Simulation summary

When Pt5Cd (P4/mmm, tetragonal) is calculated with LDA+SOC (remark: doubtful: it includes the strain energy of another functional's geometry), the formation energy is -0.07 eV/atom.